{"compound": "h-BN", "space_group": "P63/mmc", "system": "Al–Be complex (Al_B–Be_B), at the measured lattice, charge +1, spin 1, about C1 symmetry, nucleus: B with 3 N at 1.42 to 1.44 Å, 3.18 Å from the atom with the most spin", "method": "HSE06 hybrid DFT", "remark": "in a test radical the isotropic part was over 25% off the all-electron value", "isotropic ¹¹B hyperfine coupling constant [MHz]": -11.1, "b(¹¹B) (A∥ = a + 2b) [MHz]": -1.83}